First-principles data

cadmium(II) telluride, Ag-P pair (Ag_Cd–P_Te)
functional: r2SCAN meta-GGA
remark: the host may rearrange around Ag_Cd–P_Te(0)
(0/+2) CTL above the VBM: -0.15 eV
(−1/0) CTL above the VBM: 0.13 eV

CuPdSbS3 [P212121], Cu vacancy
functional: HSE06 hybrid DFT
(−1/0) CTL above the VBM: 0.03 eV
(−1/0) CTL below the CBM: 1.32 eV